DFT results

| Formula | Space group | Case | experiment | Functional | Computed band gap [eV] |
|---|---|---|---|---|---|
| YCuOSe | P4/nmm | at 5 GPa | YCuOSe (P4/nmm) at ambient pressure: optical gap = 2.58 eV (polycrystal, bulk sample) | DFT (r2SCAN) | 2.02 |